## InP (indium phosphide)
PBE0@PBE results
calculated E_gap: 1.80 eV
observed: band gap 1.35 eV (cubic (-43m))

## L21-Ni2TiAl, V_{Al}^{0}, 32-site supercell, all Δμ = 0 relative to the elemental phases
PW91 results
remark: doubtful: it includes the strain energy of another functional's geometry
E_form: 3.08 eV

## orthorhombic VNbSe4 (vanadium niobium selenide) (space group Cmmm), (100)-oriented surface, 4.3-Å-thick slab
DFT (PBEsol) results
electronic DOS in a window of about ±0.2 eV centered on the Fermi energy: 0.997 states/eV per atom
near-E_F spin polarization: 5.18 %
largest local spin magnetic moment μ_spin: 0.169 μ_B

## alpha-MoSi2 (001), 11.7-Å-thick slab
DFT (PBE) results
remark: doubtful: it includes the strain energy of another functional's geometry
surface energy per unit area: 2.34 J/m2

## Hf2Ge (space group I4/mcm), neutral Hf vacancy, under -2% of biaxial strain in the (001) plane, 24-atom cell, Ge-rich
PET-OMat-S (machine-learned potential) results
E_form: 2.30 eV

## FeCoB2 (space group Amm2), (010) surface, 4.3 Å film
DFT (PBE) results
electronic DOS in a window of about ±0.2 eV centered on the Fermi energy: 0.902 states/eV per atom
near-E_F spin polarization: -42.32 %
largest local spin magnetic moment μ_spin: 2.079 μ_B

## thortveitite-type Cd2As2O7 (110) (space group C2/m), 5.5-Å-thick slab
MACE-MPA-0+D3(BJ) (machine-learned potential) results
surface energy per unit area: 0.65 J/m2

## rhombohedral Pb4SnTe5 (lead tin telluride) (space group R-3m), (11-20)-oriented surface, 4.5-Å-thick slab
HSE06 hybrid DFT results
E_vac − E_CBM: 3.47 eV

## monoclinic ordered W0.75Mo0.25SeTe0.25S0.75 (space group Pm)
PBE+D3(BJ) results
hole conductivity effective mass (directional harmonic mean): 0.879 mₑ
excess enthalpy over a mechanical mixture of Pm W3MoSe4Te4 and Pm W3MoSe4S4: 5.419 meV/atom

## SrAg4CdO4 (space group C2), neutral Ag vacancy (site 1 of 2), 30-atom cell, from the pure elements
r2SCAN meta-GGA results
remark: doubtful: it includes the strain energy of another functional's geometry
E_form: 1.49 eV

## MoW3Te8 (space group Pm), Br substituting for Te (site 7 of 8), 6.25% Br
rev-vdW-DF2 results
electronic DOS in a window of about ±0.4 eV centered on the Fermi energy: 0.287 states/eV per atom

## orthorhombic CsAuO (cesium gold oxide) (space group Cmcm)
MACE-MPA-0 (machine-learned potential) results
remark: doubtful: it relaxed to a cell whose proportions differ from the given one's by over 8%
E_form: -0.90 eV atom⁻¹

## hexagonal AuAg3 intermetallic (space group P-6m2)
DFT (PBEsol) results
electronic DOS in a window of about ±0.4 eV centered on the Fermi energy: 0.309 states/eV per atom

## AuAlTe2 (space group P3m1), (11-20) surface, 8.8 Å film
DFT (PBEsol) results
calculated lowest direct bandgap: 1.140 eV

## orthorhombic ordered Ge0.25Si0.75O2 (space group Cmmm), N_{O} (site 3 of 3), x_N = 12.5%
HSE06@PBE results
remark: doubtful
calculated width of the largest electronic gap close to E_F: 2.791 eV

## hexagonal IrCo3 intermetallic (space group P-6m2)
r2SCAN meta-GGA results
electronic DOS in a window of about ±0.4 eV centered on the Fermi energy: 0.866 states/eV per atom
near-E_F spin polarization: -41.40 %
largest local spin magnetic moment μ_spin: 2.002 μ_B

## rhombohedral Lu2Pt2BiSb (lutetium platinum bismuth antimonide) (space group R3m), (11-20)-oriented surface, 9.2-Å-thick slab
DFT (PBEsol) results
mean nearest-neighbour (NN) spacing: 2.725 Å
film thickness t from the outermost nuclear positions: 7.451 Å
shortest interatomic distance: 2.624 Å

## rhombohedral ordered Sn0.5Ge0.5 (11-20) (space group R-3m), slab thickness 4.3 Å, H-passivated
PET-OMat-S (machine-learned potential) results
surface energy referenced to the bulk and molecular H2: 0.233 J/m2

## rhombohedral PbCdTe2 (lead cadmium telluride) (space group R-3m), I_{Te}, substitution level 1/14
DFT-LDA results
remark: doubtful
electronic DOS in a window of about ±0.4 eV centered on the Fermi energy: 0.166 states/eV per atom

## ZrTiSi2 (space group Pmn21), (100) surface, 7.4 Å film
DFT-LDA results
E_vac − E_F: 3.98 eV

## zinc blende Si0.5Sn0.5 (110), slab thickness 4.3 Å, H-passivated
DFT (PBEsol) results
ionization potential: 4.99 eV

## rhombohedral KTiPBr (11-20) (space group R3m), 3.8-Å-thick slab
DFT-LDA results
E_vac − E_CBM: 3.08 eV

## cubic ordered Al0.75In0.25N (space group Pm-3m), V_{In}^{0}, cell size N_atoms = 32
DFT-LDA results
avg. 1NN radial relaxation around the defect (+ outward, − inward): -0.009 Å
maximum host-atom displacement: 0.101 Å

## Ta2O5 (space group Cmmm), under +0.8% of biaxial strain in the (001) plane
DFT (PBEsol) results
lattice constant a: 3.870 Å
lattice constant b: 13.11 Å
lattice parameter c: 3.857 Å

## Si7C3Ge4 (space group Imm2), Ga substituting for Si (site 6 of 7), 14.3% Ga
r2SCAN meta-GGA results
electronic DOS in a window of about ±0.4 eV centered on the Fermi energy: 0.118 states/eV per atom

## orthorhombic Cu2GeSe3 (space group Imm2), (100) surface, 6.1 Å film
DFT (PBE) results
surface energy per unit area: 0.29 J/m2

## orthorhombic W2MoSi6 (tungsten molybdenum silicide) (space group Fmmm), (001)-oriented surface, 13.6-Å-thick slab
DFT (PBE) results
electronic DOS in a window of about ±0.2 eV centered on the Fermi energy: 0.413 states/eV per atom

## tetragonal ordered Hf0.2Zr0.8O2 (space group I4/mmm), Y_{Zr} (site 1 of 2), x_Y = 25%
DFT (PBEsol) results
remark: doubtful
M_tot per cell: 0.399 μ_B
largest local spin magnetic moment μ_spin: 0.095 μ_B

## Zn5SeTe4 (space group I-4)
Stillinger-Weber (force field) results
G_VRH: 24.61 GPa
polycrystalline Young's modulus (Hill): 65.17 GPa
C11: 92.34 GPa
C12: 46.53 GPa
C13: 48.11 GPa
C33: 86.33 GPa

## tetragonal NbP (niobium phosphide) (space group I41md), Li_{i}^{0}, cell size N_atoms = 36
r2SCAN meta-GGA results
calculated electronic gap between occupied and empty levels: 0.000 eV

## D019 Ti3Sn (space group P63/mmc), (0001) surface, 9.5 Å film
AM05 results
electronic DOS in a window of about ±0.2 eV centered on the Fermi energy: 1.510 states/eV per atom

## WMo2S6 (space group Cm)
HSE06@PBE results
calculated width of the largest electronic gap close to E_F: 1.292 eV
calculated electronic gap between occupied and empty levels: 1.292 eV